Formula & Symmetry & System & Theory & Defect formation energy [eV] \\
\hline
monoclinic ordered SnGe$_{1.5}$Si$_{0.5}$N$_4$ & Cm & neutral vacant nitrogen site ($\mathrm{Va_{N}}$) (site 5 of 6), 28-atom cell, chemical potentials of the pure elements & PBEsol & 1.97 \\